First-principles data

formula, functional, remark, "energy of formation when neutral, molybdenum-rich, taking barium from its bcc crystal [eV]", "energy of formation when neutral, sulfur-rich, taking barium from its bcc crystal [eV]"
Ba on Mo's site in free-standing monolayer 2H-MoS2, HSE06, "the same atoms are lower as another defect; a lower bound, as the guest's own compounds aren't counted; not checked against measurements", 6.21, 3.29